DFT results

CdCaPF (space group P4/nmm) / optB88-vdW / E_form: -2.0 eV atom⁻¹
TaZrC (space group R3m) / PBEsol / E_form: -0.6 eV atom⁻¹